DFT results

Calculations on HfPtCuIn (P4222) with DFT (LDA) yield a calculated E<sub>gap</sub> of 0.0 eV.

Calculations on Lu<sub>6</sub>Se<sub>5</sub> (C2/m, no. 12) (+1.6% (001) biaxial strain, out-of-plane dimension fixed) with DFT-PBEsol yield a near-Fermi-level density of states (DOS, window half-width ≈ 0.4 eV) of 0.541 states/eV per atom, a ΔE vs. the undeformed cell of 6.233 meV per atom and an average in-plane normal stress (+ tensile, − compressive) of 2.712 GPa.

With DFT-PBEsol, we obtain for Sc<sub>4</sub>NO<sub>3</sub> (Pm-3m, no. 221) a Poisson's ratio (Hill) of 0.227, an aggregate compressional wave velocity V<sub>P</sub> of 9.059 km s⁻¹, a v<sub>t</sub> (polycrystal) of 5.386 km s⁻¹ and an elastic Debye temperature θ<sub>D</sub> of 802.9 K.

With MACE-MPA-0 (machine-learned potential), we obtain for TiTa<sub>3</sub>Si<sub>2</sub>C<sub>6</sub> (P3m1, no. 156) a Voigt–Reuss–Hill shear modulus of 53.28 GPa, a Hill Young's modulus E<sub>H</sub> of 144.0 GPa, a single-crystal elastic constant C11 of 265.3 GPa, a single-crystal elastic constant C12 of 123.3 GPa, a single-crystal elastic constant C13 of 119.3 GPa and a single-crystal elastic constant C33 of 212.0 GPa.

Calculations on BaMnCO<sub>3</sub>F<sub>2</sub> (P6<sub>3</sub>/m, no. 176) (moments aligned ferromagnetically) with DFT (LDA) yield a net spin moment of 0.6 μB per atom.

With r2SCAN+D3(BJ), we obtain for CI<sub>3</sub>F (Pnma, no. 62) (under 6 GPa pressure) a calculated min. direct gap of 1.809 eV.

With TM, we obtain for AgYTe<sub>2</sub> (I-42d, no. 122) an electron effective mass of 0.82 m₀.

Calculations on COSe (R3m, no. 160) (under 4 GPa pressure) with TASK yield a hole eff. mass (directional harmonic avg.) of 1.728 m₀.